Calculations on the hcp elemental lithium(0001) surface in P6<sub>3</sub>/mmc (12.7 Å slab) with DFT (PBE) yield an avg. NN distance r<sub>NN</sub> of 2.990 angstrom, a z<sub>max</sub> − z<sub>min</sub> of the slab's atomic positions of 9.803 angstrom and a shortest interatomic distance of 2.979 angstrom. With DFT (PBE), we obtain for the (1 0 0) surface plane of Ca-Mg-Pt-Pd compound Ca<sub>2</sub>MgPtPd in Imm2 (8.7 Å slab) an avg. NN distance r<sub>NN</sub> of 2.737 angstrom, a z<sub>max</sub> − z<sub>min</sub> of the slab's atomic positions of 6.676 angstrom and a shortest interatomic distance of 2.593 angstrom. With DFT (PBEsol), we obtain for a sheet of SnSi3H (with Cl for the outermost H) an avg. NN distance r<sub>NN</sub> of 2.299 angstrom, a thickness excluding van der Waals radii of 15.59 angstrom and a distance from a substituted site to the nearest host atom in the film of 2.063 angstrom. Calculations on the MnP-type nickel monosilicide(1 0 0) surface in Pnma (7.6 Å slab) with DFT (PBEsol) yield an avg. NN distance r<sub>NN</sub> of 2.263 angstrom, a z<sub>max</sub> − z<sub>min</sub> of the slab's atomic positions of 6.628 angstrom and a shortest interatomic distance of 2.230 angstrom. Calculations on the ordered SrHf<sub>0.5</sub>Zr<sub>0.5</sub>O<sub>3</sub>(1 0 0) surface in I4/m (5.7 Å slab) with DFT (PBEsol) yield an avg. NN distance r<sub>NN</sub> of 2.080 angstrom, a z<sub>max</sub> − z<sub>min</sub> of the slab's atomic positions of 4.709 angstrom and a shortest interatomic distance of 1.912 angstrom. With DFT (r2SCAN), we obtain for the rhombohedral elemental bismuth(0001) surface (3.9 Å slab) an avg. NN distance r<sub>NN</sub> of 3.083 angstrom, a z<sub>max</sub> − z<sub>min</sub> of the slab's atomic positions of 1.629 angstrom and a shortest interatomic distance of 3.083 angstrom. Calculations on the (0 1 0) surface plane of Al-Cu compound AlCu in P2<sub>1</sub>/m (6.8 Å slab) with DFT (PBEsol) yield an avg. NN distance r<sub>NN</sub> of 2.437 angstrom, a z<sub>max</sub> − z<sub>min</sub> of the slab's atomic positions of 5.579 angstrom and a shortest interatomic distance of 2.355 angstrom. Calculations on the (100) surface of TiNiSi in P4/nmm (7.2 Å film) with DFT (PBE) yield an avg. NN distance r<sub>NN</sub> of 2.402 angstrom, a z<sub>max</sub> − z<sub>min</sub> of the slab's atomic positions of 5.641 angstrom and a shortest interatomic distance of 2.315 angstrom. Calculations on the (0 0 1) surface plane of Au-Ga compound AuGa in Pnma (12.9 Å slab) with DFT (PBE) yield an avg. NN distance r<sub>NN</sub> of 2.650 angstrom, a z<sub>max</sub> − z<sub>min</sub> of the slab's atomic positions of 11.66 angstrom and a shortest interatomic distance of 2.618 angstrom. Calculations on the (11-20) surface of BeSnAs2 in R3m (3.9 Å film) with DFT (LDA) yield an avg. NN distance r<sub>NN</sub> of 2.275 angstrom, a z<sub>max</sub> − z<sub>min</sub> of the slab's atomic positions of 2.452 angstrom and a shortest interatomic distance of 2.168 angstrom. Calculations on the (11-20) surface plane of TaInSe<sub>2</sub> (tantalum indium selenide) in P-6m2 (8.5 Å slab) with DFT (PBEsol) yield an avg. NN distance r<sub>NN</sub> of 2.627 angstrom, a z<sub>max</sub> − z<sub>min</sub> of the slab's atomic positions of 7.239 angstrom and a shortest interatomic distance of 2.444 angstrom. With PBE+D3(BJ), we obtain for a free-standing 2D crystal of NbSeTe in P-3m1 (thickness of 2 layers) an avg. NN distance r<sub>NN</sub> of 2.655 angstrom, a thickness excluding van der Waals radii of 9.875 angstrom and a mean layer spacing of 6.254 angstrom. Calculations on the beta-moly disilicide(0001) surface in P6<sub>2</sub>22 (11.0 Å slab) with DFT (r2SCAN) yield an avg. NN distance r<sub>NN</sub> of 2.501 angstrom, a z<sub>max</sub> − z<sub>min</sub> of the slab's atomic positions of 8.840 angstrom and a shortest interatomic distance of 2.442 angstrom. Calculations on a (10-10) slab of indium monoantimonide (~12 Å thick, outermost Sb replaced by P) with DFT (PBEsol) yield an avg. NN distance r<sub>NN</sub> of 2.670 angstrom, a thickness excluding van der Waals radii of 8.988 angstrom and a distance from a substituted site to the nearest host atom in the film of 2.465 angstrom. With DFT (LDA), we obtain for the (100) surface of NaZn2Ga2 in I4/mmm (5.9 Å film) an avg. NN distance r<sub>NN</sub> of 2.554 angstrom, a z<sub>max</sub> − z<sub>min</sub> of the slab's atomic positions of 4.018 angstrom and a shortest interatomic distance of 2.363 angstrom. With DFT (PBE), we obtain for the ordered Ga<sub>0.75</sub>Al<sub>0.25</sub>P<sub>0.5</sub>As<sub>0.5</sub>(0 1 0) surface in Cm (9.9 Å slab) an avg. NN distance r<sub>NN</sub> of 2.391 angstrom, a z<sub>max</sub> − z<sub>min</sub> of the slab's atomic positions of 8.608 angstrom and a shortest interatomic distance of 2.342 angstrom. Calculations on the ordered Hf<sub>0.5</sub>Ti<sub>0.5</sub>Ge<sub>0.5</sub>Si<sub>1.5</sub>(1 0 0) surface in C2 (4.3 Å slab) with DFT (LDA) yield an avg. NN distance r<sub>NN</sub> of 2.480 angstrom, a z<sub>max</sub> − z<sub>min</sub> of the slab's atomic positions of 2.388 angstrom and a shortest interatomic distance of 2.405 angstrom. Calculations on the (100) surface of HfNiSi2 in Pmn21 (5.7 Å film) with DFT (PBEsol) yield an avg. NN distance r<sub>NN</sub> of 2.425 angstrom, a z<sub>max</sub> − z<sub>min</sub> of the slab's atomic positions of 4.138 angstrom and a shortest interatomic distance of 2.285 angstrom. Calculations on the (0 0 1) surface plane of Fe-Co compound FeCo<sub>2</sub> in I4/mmm (15.9 Å slab) with DFT (PBEsol) yield an avg. NN distance r<sub>NN</sub> of 2.441 angstrom, a z<sub>max</sub> − z<sub>min</sub> of the slab's atomic positions of 14.11 angstrom and a shortest interatomic distance of 2.415 angstrom. Calculations on the (0001) surface plane of Mo-Pb compound MoPb<sub>2</sub> in P6<sub>2</sub>22 (5.0 Å slab) with DFT (PBEsol) yield an avg. NN distance r<sub>NN</sub> of 2.767 angstrom, a z<sub>max</sub> − z<sub>min</sub> of the slab's atomic positions of 2.945 angstrom and a shortest interatomic distance of 2.103 angstrom. Calculations on the HfTiCN(1 1 0) surface in P4/mmm (9.0 Å slab) with DFT (PBE) yield an avg. NN distance r<sub>NN</sub> of 2.146 angstrom, a z<sub>max</sub> − z<sub>min</sub> of the slab's atomic positions of 6.831 angstrom and a shortest interatomic distance of 2.006 angstrom. Calculations on the (0 1 0) surface plane of Ti<sub>3</sub>CrN<sub>4</sub> (titanium chromium nitride) in C2/m (7.4 Å slab) with DFT (PBEsol) yield an avg. NN distance r<sub>NN</sub> of 1.980 angstrom, a z<sub>max</sub> − z<sub>min</sub> of the slab's atomic positions of 5.925 angstrom and a shortest interatomic distance of 1.888 angstrom. Calculations on a free-standing 2D crystal of ordered PbGe<sub>3</sub>S<sub>1.5</sub>Se<sub>2.5</sub> with DFT (PBE) yield an avg. NN distance r<sub>NN</sub> of 2.549 angstrom, a thickness excluding van der Waals radii of 8.887 angstrom, a length of lattice vector a of 4.005 angstrom, a b lattice parameter of 8.587 angstrom and a mean bond length at the Pb site for 3-fold coordination of 2.848 angstrom. With DFT (LDA), we obtain for the strontium monosilicide(1 0 0) surface in Cmcm (4.7 Å slab) an avg. NN distance r<sub>NN</sub> of 2.703 angstrom, a z<sub>max</sub> − z<sub>min</sub> of the slab's atomic positions of 3.143 angstrom and a shortest interatomic distance of 2.369 angstrom. Calculations on the (0 1 0) surface plane of Sc<sub>2</sub>Pt<sub>3</sub>Si<sub>2</sub> (scandium platinum silicide) in Pbam (8.7 Å slab) with DFT (r2SCAN) yield an avg. NN distance r<sub>NN</sub> of 2.537 angstrom, a z<sub>max</sub> − z<sub>min</sub> of the slab's atomic positions of 7.116 angstrom and a shortest interatomic distance of 2.386 angstrom. With DFT (r2SCAN), we obtain for the AlB2-type molybdenum diboride(11-20) surface (4.5 Å slab) an avg. NN distance r<sub>NN</sub> of 1.939 angstrom, a z<sub>max</sub> − z<sub>min</sub> of the slab's atomic positions of 3.091 angstrom and a shortest interatomic distance of 1.721 angstrom. Calculations on the (100) surface of CoAl in Pmmn (5.4 Å film) with DFT (PBE) yield an avg. NN distance r<sub>NN</sub> of 2.349 angstrom, a z<sub>max</sub> − z<sub>min</sub> of the slab's atomic positions of 4.319 angstrom and a shortest interatomic distance of 2.238 angstrom. With DFT (PBE), we obtain for the (10-10) surface of wurtzite ZnO in P63mc (11.4 Å film) an avg. NN distance r<sub>NN</sub> of 1.944 angstrom, a z<sub>max</sub> − z<sub>min</sub> of the slab's atomic positions of 9.492 angstrom and a shortest interatomic distance of 1.866 angstrom. With DFT (LDA), we obtain for a free-standing 2D crystal of ordered FeSe<sub>0.75</sub>S<sub>0.25</sub> an avg. NN distance r<sub>NN</sub> of 2.174 angstrom, a thickness excluding van der Waals radii of 2.750 angstrom, a length of lattice vector a of 5.058 angstrom, a mean bond length at the S site for 4-fold coordination of 2.120 angstrom and a mean bond length at the Se site for 4-fold coordination of 2.263 angstrom. Calculations on the (010) surface of Al2B2N3P in Cm (4.0 Å film) with DFT (PBEsol) yield an avg. NN distance r<sub>NN</sub> of 1.657 angstrom, a z<sub>max</sub> − z<sub>min</sub> of the slab's atomic positions of 3.715 angstrom and a shortest interatomic distance of 1.471 angstrom. With DFT (PBEsol), we obtain for the (1 1 0) surface plane of CoNiB (cobalt nickel boride) in Fmmm (5.3 Å slab) an avg. NN distance r<sub>NN</sub> of 2.017 angstrom, a z<sub>max</sub> − z<sub>min</sub> of the slab's atomic positions of 4.611 angstrom and a shortest interatomic distance of 1.986 angstrom. Calculations on the B2 GaIr(1 1 0) surface (6.5 Å slab) with DFT (PBE) yield an avg. NN distance r<sub>NN</sub> of 2.602 angstrom, a z<sub>max</sub> − z<sub>min</sub> of the slab's atomic positions of 4.615 angstrom and a shortest interatomic distance of 2.544 angstrom.